First-principles data

1. diamond-cubic Ge, interstitial platinum (Pt_i), neutral charge state, defect density 1×10²⁰ cm⁻³: HSE06 (partly with r2SCAN force constants) + T-matrix and Boltzmann transport (remark: the same calculation in r2SCAN missed its lab check; from a small supercell, whose images affect the defect strongly; rough, as an atom is too loosely held to be harmonic) mean phonon scattering rate at 0.5 THz due solely to defect-induced IFC changes 0.020 ns⁻¹, mean phonon scattering rate at 1 THz due solely to defect-induced IFC changes 0.46 ns⁻¹, mean phonon scattering rate at 1.5 THz due solely to defect-induced IFC changes 38 ns⁻¹, mean phonon scattering rate at 2 THz due solely to defect-induced IFC changes 48 ns⁻¹, mean phonon scattering rate at 3 THz due solely to defect-induced IFC changes 93 ns⁻¹, mean phonon scattering rate at 4 THz due solely to defect-induced IFC changes 88 ns⁻¹
2. rhombohedral GaInO4Zn (R3m), zirconium substituting for gallium (ZrGa), ordered approximant, net defect charge +1 e, 1×10²⁶ defects/m³, e-ph scattering omitted: PBEsol (partly with r2SCAN force constants) + T-matrix and Boltzmann transport (remark: the same calculation in r2SCAN missed its lab check on dopants that give free carriers; the defect's scattering is probably a little low; the real, disordered material conducts heat much less well) mean phonon scattering rate at 3 THz due solely to defect-induced IFC changes 33 ns⁻¹
3. beta-CSi, calcium substituting for carbon (CaC), defect charge +2, Ca in a relaxed off-site position, scattering by free carriers excluded, 1e20 defects per cm³: r2SCAN + T-matrix and Boltzmann transport (remark: this method missed its lab check on dopants that give free carriers; the defect's scattering is probably a little low) mean phonon scattering rate at 2 THz due solely to defect-induced IFC changes 0.49 ns⁻¹, mean phonon scattering rate at 3 THz due solely to defect-induced IFC changes 3.8 ns⁻¹, mean phonon scattering rate at 4 THz due solely to defect-induced IFC changes 35 ns⁻¹, mean phonon scattering rate at 6 THz due solely to defect-induced IFC changes 180 ns⁻¹, mean phonon scattering rate at 8 THz due solely to defect-induced IFC changes 180 ns⁻¹, mean phonon scattering rate at 12 THz due solely to defect-induced IFC changes 170 ns⁻¹
4. zinc blende AlSb, iron substituting for aluminum (FeAl), 1 × 10^20 defects per cm^3, each with charge -1 and 4 unpaired electrons, no phonon scattering by free carriers: r2SCAN + T-matrix and Boltzmann transport (remark: this method missed its lab check on dopants that give free carriers; the defect's scattering is probably a little low; leaves out scattering by the defect's spin or reorientation) mean phonon scattering rate at 0.5 THz due solely to defect-induced IFC changes 0.053 ns⁻¹, mean phonon scattering rate at 1 THz due solely to defect-induced IFC changes 1.2 ns⁻¹, mean phonon scattering rate at 1.5 THz due solely to defect-induced IFC changes 15 ns⁻¹, mean phonon scattering rate at 2 THz due solely to defect-induced IFC changes 45 ns⁻¹, mean phonon scattering rate at 3 THz due solely to defect-induced IFC changes 30 ns⁻¹
5. β-Ga2O3, palladium substituting for gallium (PdGa), q = +1 defects on Ga(oct) sites at 1E20/cm³, excl. free-carrier scattering: HSE06 (partly with r2SCAN force constants) + T-matrix and Boltzmann transport (remark: the same calculation in r2SCAN missed its lab check on dopants that give free carriers; the defect's scattering is probably a little low) mean phonon scattering rate at 1.5 THz due solely to defect-induced IFC changes 0.55 ns⁻¹, mean phonon scattering rate at 2 THz due solely to defect-induced IFC changes 2.4 ns⁻¹, mean phonon scattering rate at 3 THz due solely to defect-induced IFC changes 9.8 ns⁻¹, mean phonon scattering rate at 4 THz due solely to defect-induced IFC changes 37 ns⁻¹, mean phonon scattering rate at 6 THz due solely to defect-induced IFC changes 49 ns⁻¹
6. GaSb-I, erbium substituting for gallium (ErGa), uncharged, Er shifted off its lattice site, akin to an interstitial next to a vacancy, 1E20 defects per cm³: r2SCAN + T-matrix and Boltzmann transport (remark: this method missed its lab check) mean phonon scattering rate at 0.5 THz due solely to defect-induced IFC changes 0.28 ns⁻¹, mean phonon scattering rate at 1 THz due solely to defect-induced IFC changes 13 ns⁻¹, mean phonon scattering rate at 1.5 THz due solely to defect-induced IFC changes 86 ns⁻¹, mean phonon scattering rate at 2 THz due solely to defect-induced IFC changes 100 ns⁻¹, mean phonon scattering rate at 3 THz due solely to defect-induced IFC changes 82 ns⁻¹
7. wurtzite OZn, interstitial sodium (Na_i), q = +1, defect density 1×10²⁰ cm⁻³, without phonon-carrier scattering: PBEsol (partly with r2SCAN force constants) + T-matrix and Boltzmann transport (remark: the same calculation in r2SCAN missed its lab check on dopants that give free carriers; the defect's scattering is probably a little low) mean phonon scattering rate at 1.5 THz due solely to defect-induced IFC changes 2.7 ns⁻¹, mean phonon scattering rate at 2 THz due solely to defect-induced IFC changes 13 ns⁻¹, mean phonon scattering rate at 3 THz due solely to defect-induced IFC changes 61 ns⁻¹, mean phonon scattering rate at 4 THz due solely to defect-induced IFC changes 84 ns⁻¹